First-principles data

Ni2SnS3 in P-3m1 by SevenNet-l3i5 (machine-learned potential) => G_VRH 15.05 GPa, E_Hill 41.46 GPa, second-order elastic constant C11 85.33 GPa, second-order elastic constant C12 62.35 GPa, second-order elastic constant C13 41.99 GPa, second-order elastic constant C33 63.29 GPa
CuAg in Cmmm by PET-MAD-S 1.6 (machine-learned potential) => G_VRH 35.21 GPa, E_Hill 95.20 GPa, polycrystalline Poisson's ratio ν (Hill average) 0.352, longitudinal wave velocity of the polycrystalline aggregate 3.955 km s⁻¹, transverse acoustic velocity vT in polycrystalline form 1.890 km s⁻¹, Debye temperature (elastic) 259.9 K
Mg3ZnBi2Sb2N8 in P1 by MACE-MPA-0+D3(BJ) (machine-learned potential) (remark: doubtful: it relaxed to a cell whose proportions differ from the given one's by over 8%) => G_VRH 36.14 GPa, E_Hill 98.51 GPa, maximum phonon frequency at Γ (simulation cell) 596.0 1/cm, mixing energy relative to Mg2BiSbN4 and Zn2BiSbN4 in the Pmn21 structure -0.396 meV/atom, polycrystalline Poisson's ratio ν (Hill average) 0.363, longitudinal wave velocity of the polycrystalline aggregate 5.146 km s⁻¹
Rb3CsBr4F4 in Amm2 by DFT (r2SCAN) => G_VRH 8.18 GPa, E_Hill 21.78 GPa, mixing energy relative to RbBrF and CsBrF in the I4/mmm structure 6.531 meV/atom, polycrystalline Poisson's ratio ν (Hill average) 0.332, longitudinal wave velocity of the polycrystalline aggregate 2.892 km s⁻¹, transverse acoustic velocity vT in polycrystalline form 1.449 km s⁻¹
VZr2CN2 in Imm2 by MACE-MPA-0 (machine-learned potential) => G_VRH 124.9 GPa, E_Hill 316.0 GPa, polycrystalline Poisson's ratio ν (Hill average) 0.265, longitudinal wave velocity of the polycrystalline aggregate 7.680 km s⁻¹, transverse acoustic velocity vT in polycrystalline form 4.343 km s⁻¹, Debye temperature (elastic) 638.5 K
CdZnCu4Ge2Se8 in Amm2 by PET-OMat-S (machine-learned potential) => G_VRH 24.40 GPa, E_Hill 64.10 GPa, maximum phonon frequency at Γ (simulation cell) 258.1 1/cm, mixing energy relative to Cu2ZnGeSe4 and Cu2CdGeSe4 in the Fmm2 structure 3.119 meV/atom, polycrystalline Poisson's ratio ν (Hill average) 0.313, longitudinal wave velocity of the polycrystalline aggregate 4.076 km s⁻¹
Sn2Ge3SiC2 in Pm by PET-OMat-S (machine-learned potential) => G_VRH 24.29 GPa, E_Hill 63.63 GPa, maximum phonon frequency at Γ (simulation cell) 967.3 1/cm, polycrystalline Poisson's ratio ν (Hill average) 0.310, longitudinal wave velocity of the polycrystalline aggregate 4.131 km s⁻¹, transverse acoustic velocity vT in polycrystalline form 2.168 km s⁻¹
CsTlO2 in C2/m by hybrid DFT (HSE06) => G_VRH 16.26 GPa, E_Hill 45.79 GPa, polycrystalline Poisson's ratio ν (Hill average) 0.408, longitudinal wave velocity of the polycrystalline aggregate 3.511 km s⁻¹, transverse acoustic velocity vT in polycrystalline form 1.387 km s⁻¹, Debye temperature (elastic) 178.1 K